DFT results

formula	symmetry	system	theory	work function Φ [eV]	experiment
(311) Mn2Pt6B surface	#225	-	r2SCAN meta-GGA	4.9	-
(103) TbRh2Ge2 surface	#139	-	r2SCAN meta-GGA	4.3	-
NaAu2Si	Pnma	(301) surface	r2SCAN meta-GGA	4.0	-
(21-31) YCo3Ni2 surface	#191	-	r2SCAN meta-GGA	3.9	-
(211) Nb3B2 surface	#127	-	DFT (PBEsol)	4.0	Nb3B2 (P4/mbm): work function 3.35 eV (extrapolated to 0 K from linear high-temperature dependence)
(111) V2Ni21B6 surface	#225	spin-unpolarized	r2SCAN meta-GGA	5.0	-
(201) LaGa6 surface	#125	-	r2SCAN meta-GGA	4.1	-
Nb3Au	Pm-3n	(111) surface	r2SCAN+rVV10	4.0	-
(120) Zr2O surface	#60	-	r2SCAN meta-GGA	3.3	-
(0001) Fe2Co3Ge surface	#164	-	r2SCAN meta-GGA	4.6	-
(10-14) Sc2SbTe surface	#166	-	r2SCAN meta-GGA	3.5	-
(011) ThTaGe2 surface	#62	-	r2SCAN+rVV10	3.3	-